Computed values

pristine TiN(100), reaction MoCl5 → MoCl4* + Cl* at a full inhibitor layer of benzoic acid (bound by PhCOOH → C7H5O2* + ½ H2; 5.6 per nm²), less one molecule per cell,, 1.78 nm² slab cell, gas phase at 10 Pa | transition-state theory on rev-vdW-DF2//r2SCAN+rVV10 (remark: not checked against measurements; each molecule is taken to wait as the bound ion; from a constrained structure, not a true saddle; the adsorbed precursor is ionized, so this holds only at about one per cell; the top may be a constrained point on the way into the layer; with estimated vibrations) | Arrhenius activation energy Ea with the adsorbed state as initial state, T = 400 °C 3.38 eV | log10 of the forward rate constant from the adsorbed state (s⁻¹) at 400 °C -14.1
amorphous HfO₂ surface with an OH density of 6.7 nm⁻², reaction [C6H6O3P]* + HfCl4 → Cl* + [C6H6O3P]HfCl3* at a full inhibitor layer of phenylphosphonic acid (bound by PhPO3H2 + OH* → PC6H5O3* + H* + H2O; 3.3 per nm²), 1.19 nm² slab cell, gas phase at 10 Pa | transition-state theory on ωB97M-V//r2SCAN+rVV10 (remark: not checked against measurements; from a constrained structure, not a true saddle; one patch of a glass that a learned potential made; the top may be a constrained point on the way into the layer; the top of the way in, as none of the reaction's own was located; with estimated vibrations) | Arrhenius activation energy Ea with the adsorbed state as initial state, T = 250 °C 0.84 eV | log10 of the forward rate constant from the adsorbed state (s⁻¹) at 250 °C 5.4 | log10(r_fwd / s⁻¹) per site at 250 °C, reverse reaction neglected 3.8
clean (110) surface of tungsten, reaction HfCpCl3 → Hf(C5H5)Cl2* + Cl* (HfCpCl3 = trichloro(cyclopentadienyl)hafnium) at a full inhibitor layer of aniline (bound by aniline → C6H6N* + ½ H2; 2.7 per nm²), 1.48 nm² slab cell, gas phase at 10 Pa | transition-state theory on optB88-vdW//r2SCAN+rVV10 (remark: not checked against measurements; from a constrained structure, not a true saddle; the top may be a constrained point on the way into the layer; with estimated vibrations) | Arrhenius activation energy Ea with the adsorbed state as initial state, T = 250 °C 0.18 eV | log10 of the forward rate constant from the adsorbed state (s⁻¹) at 250 °C 10.5 | lg(k_rev/s⁻¹), T = 250 °C 12.5 | log10(r_fwd / s⁻¹) per site at 250 °C, reverse reaction neglected 3.7
clean NiSi(010) (Pnma setting, b the shortest axis), reaction Ru(tmm)(CO)3 → Ru(tmm)(CO)2* + CO* (Ru(tmm)(CO)3 = tricarbonyl(trimethylenemethane)ruthenium) at a full inhibitor layer of butanethiol (bound by BuSH → C4H9S* + H*; 4.4 per nm²), less one molecule per cell,, 1.13 nm² slab cell, gas phase at 10 Pa | transition-state theory on r2SCAN+rVV10 (remark: not checked against measurements; the reference layer relaxed to a lower form; the slab has a lower form; with estimated vibrations) | Arrhenius activation energy Ea with the adsorbed state as initial state, T = 250 °C 2.14 eV | log10(A / s⁻¹) for the reaction from the adsorbed state at 250 °C 10.9 | log10 of the forward rate constant from the adsorbed state (s⁻¹) at 250 °C -9.6 | lg(k_rev/s⁻¹), T = 250 °C -1.4 | log10(r_fwd / s⁻¹) per site at 250 °C, reverse reaction neglected -21.0
a-Si₃N₄ surface bearing 4.3 NH₂ groups and 4.3 NH groups per nm², reaction N-H* + MoCl5 → N-MoCl4* + HCl at a full inhibitor layer of phenol (bound by phenol → C6H5O* + H*; 1.7 per nm²), less one molecule per cell,, 1.16 nm² slab cell, gas phase at 10 Pa | transition-state theory on optB88-vdW//r2SCAN+rVV10 (remark: not checked against measurements; its edge-sharing tetrahedra may be unusually reactive; its electronic state is in doubt; one patch of a glass that a learned potential made; the slab has a lower form; with estimated vibrations) | Arrhenius activation energy Ea with the adsorbed state as initial state, T = 400 °C 0.69 eV | log10 of the forward rate constant from the adsorbed state (s⁻¹) at 400 °C 8.0
amorphous MoO3 with 4.1 OH per nm² (a model of molybdenum's native oxide), carrying the product of Ru(dmbd)(CO)3 → Ru(dmbd)(CO)2* + CO, reaction Ru(dmbd)(CO)2* + H2 → RuH(dmbd)(CO)2* + H* (with that H on an atom that held the fragment), 1.46 nm² slab cell, gas phase at 10 Pa | transition-state theory on optB88-vdW//r2SCAN+rVV10 (remark: not checked against measurements; from a constrained structure, not a true saddle; its electronic state is in doubt; one patch of a glass that a learned potential made; the adsorbed and transition states count from slightly different forms of the surface; the precursor's own reaction is doubtful; the reference surface relaxed to a lower form; with estimated vibrations) | Arrhenius activation energy Ea with the adsorbed state as initial state, T = 250 °C 0.66 eV | log10 of the forward rate constant from the adsorbed state (s⁻¹) at 250 °C 7.1
amorphous Ta2O5 with 4.7 OH per nm², reaction C2H5O* + H2 → EtOH + H* at a full inhibitor layer of ethanol (bound by EtOH + OH* → C2H5O* + H2O; 4.7 per nm²), 1.27 nm² cell, gas at 10 Pa | transition-state theory on ωB97M-V//r2SCAN+rVV10 (remark: r2SCAN+rVV10 missed its lab check on layers' densities and losses; a higher saddle may lie on the way; an unconfirmed saddle; one patch of a glass that a learned potential made; the slab has a lower form; with estimated vibrations) | Arrhenius activation energy Ea with the adsorbed state as initial state, T = 250 °C 1.39 eV | log10 of the forward rate constant from the adsorbed state (s⁻¹) at 250 °C -1.7 | log10 of the reaction probability per impingement at T = 250 °C -17.3
clean (0001) surface of ruthenium, reaction [C2H3O2]* + CoCp2 → C5H5* + [C2H3O2]Co(C5H5)* (CoCp2 = bis(cyclopentadienyl)cobalt) at a full inhibitor layer of acetic acid (bound by AcOH → C2H3O2* + ½ H2; 7.6 per nm²), 1.57 nm² slab cell, gas phase at 10 Pa | transition-state theory on rev-vdW-DF2//r2SCAN+rVV10 (remark: not checked against measurements; from a constrained structure, not a true saddle; with estimated vibrations) | Arrhenius activation energy Ea with the adsorbed state as initial state, T = 250 °C 5.43 eV | log10 of the forward rate constant from the adsorbed state (s⁻¹) at 250 °C -40.5 | log10 of the reaction probability per impingement at T = 250 °C -55.2
OH-terminated disordered RuO₂ layer on Ru(0001) at 3.8 OH/nm², modelling native ruthenium oxide, reaction O-H* + Ru(EtCp)2 → O-Ru(EtCp)* + EtCpH (Ru(EtCp)2 = bis(ethylcyclopentadienyl)ruthenium) at a full inhibitor layer of acetic acid (bound by AcOH + OH* → C2H3O2* + H2O; 3.8 per nm²), less one molecule per cell,, 1.57 nm² slab cell, gas phase at 10 Pa | transition-state theory on rev-vdW-DF2//r2SCAN+rVV10 (remark: not checked against measurements; its electronic state is in doubt; one patch of a glass that a learned potential made; the reference layer relaxed to a lower form; with estimated vibrations) | Arrhenius activation energy Ea with the adsorbed state as initial state, T = 250 °C 2.02 eV | log10 of the forward rate constant from the adsorbed state (s⁻¹) at 250 °C -6.8 | lg(k_rev/s⁻¹), T = 250 °C 4.3 | Arrhenius activation energy of the gaseous product's desorption step, 250 °C 0.91 eV | log10 of the first-order rate constant for desorption of the gaseous product in s⁻¹ at 250 °C 10.2 | log10 of the reaction probability per impingement at T = 250 °C -18.7
amorphous SiO2 with 4.1 OH per nm², reaction O-H* + HfCp(NMe2)3 → O-Hf(C5H5)(NMe2)2* + HNMe2 (HfCp(NMe2)3 = (cyclopentadienyl)tris(dimethylamido)hafnium) at a full inhibitor layer of (dimethylamino)dimethyl(octyl)silane (bound by SiMe2(nOct)(NMe2) + H* → SiC10H23* + C2H7N; 2.8 per nm²), less one molecule per cell,, 1.45 nm² cell, gas at 10 Pa | transition-state theory on rev-vdW-DF2//r2SCAN+rVV10 (remark: not checked against measurements; an unconfirmed saddle; one patch of a glass that a learned potential made; the reference layer relaxed to a lower form; the slab has a lower form; with estimated vibrations) | Arrhenius activation energy Ea with the adsorbed state as initial state, T = 250 °C 1.12 eV | log10 of the forward rate constant from the adsorbed state (s⁻¹) at 250 °C -1.6 | lg(k_rev/s⁻¹), T = 250 °C 6.6 | log10 of the reaction probability per impingement at T = 250 °C -14.3
clean (100) surface of copper, reaction Ru(EtCp)2 → C14H17Ru* + H* (by C-H scission; Ru(EtCp)2 = bis(ethylcyclopentadienyl)ruthenium), 1.01 nm² slab cell, gas phase at 10 Pa | transition-state theory on rev-vdW-DF2//r2SCAN+rVV10 (remark: this method missed its lab check on sticking probabilities; crowded by its periodic images) | Arrhenius activation energy Ea with the adsorbed state as initial state, T = 250 °C 0.98 eV | log10 of the forward rate constant from the adsorbed state (s⁻¹) at 250 °C 3.1
amorphous Al₂O₃ surface with an OH density of 7.2 nm⁻², reaction C5H7O2* + H2O → Hacac + OH* at a full inhibitor layer of acetylacetone (enol) (bound by Hacac + OH* → C5H7O2* + H2O; 3.6 per nm²), 1.11 nm² slab cell, gas phase at 10 Pa | transition-state theory on HSE06-D3(BJ)//r2SCAN+rVV10 (remark: r2SCAN+rVV10 missed its lab check on layers' densities and losses; one patch of a glass that a learned potential made; the slab has a lower form; the top comes before the co-reactant splits) | Arrhenius activation energy Ea with the adsorbed state as initial state, T = 250 °C 1.35 eV | log10 of the forward rate constant from the adsorbed state (s⁻¹) at 250 °C 0.4 | lg(k_rev/s⁻¹), T = 250 °C 12.9 | log10 of the reaction probability per impingement at T = 250 °C -9.1
amorphous TiO2 with 4.1 OH per nm², carrying the product of O-H* + Ru(PhEt)(Et-chd) → O-Ru(PhEt)(Et-chd·H)*, reaction Ru(PhEt)(Et-chd·H)* + H2 → RuH(PhEt)(Et-chd·H)* + H* (with that H on an atom that held the fragment), 1.46 nm² cell, gas at 10 Pa | transition-state theory on optB88-vdW//r2SCAN+rVV10 (remark: not checked against measurements; a lower path may exist; one patch of a glass that a learned potential made; the precursor's own reaction is doubtful; with estimated vibrations) | Arrhenius activation energy Ea with the adsorbed state as initial state, T = 250 °C 1.25 eV | log10(r_fwd / s⁻¹) per site at 250 °C, reverse reaction neglected -7.5
model of the native oxide film on cobalt, wurtzite CoO(0001) with bridging OH at a surface density of 5.7 nm⁻², reaction Hf(NO3)4 → Hf(NO3)3* + NO3*, 1.40 nm² slab cell, gas phase at 10 Pa | transition-state theory on r2SCAN+rVV10 (remark: this method missed its lab check on sticking probabilities; a lower path may exist; includes a rearrangement of the surface; the adsorbed molecule has a nearly broken bond) | Arrhenius activation energy Ea with the adsorbed state as initial state, T = 250 °C 0.75 eV | log10(A / s⁻¹) for the reaction from the adsorbed state at 250 °C 11.2 | log10 of the forward rate constant from the adsorbed state (s⁻¹) at 250 °C 4.0 | log10(r_fwd / s⁻¹) per site at 250 °C, reverse reaction neglected 3.7